Calculated properties

| crystal | space group | system | theory | calculated band gap [eV] |
|---|---|---|---|---|
| Mg₂CdZnO₄ | R3m | +2% uniaxial strain along [0001] | DFT-r2SCAN | 1.91 |